compound  symmetry  system  functional  result
Ti2PtNiAl2 (11-20) surface  No. 187  8.7-Å-thick slab  EAM (force field)  E_surf 1.2 J/m²
ordered Cd0.25Hg0.75Te  No. 160  -  HISS  computed width of the largest electronic gap close to E_F 0.473 eV; computed ε(lowest unoccupied) − ε(highest occupied) 0.473 eV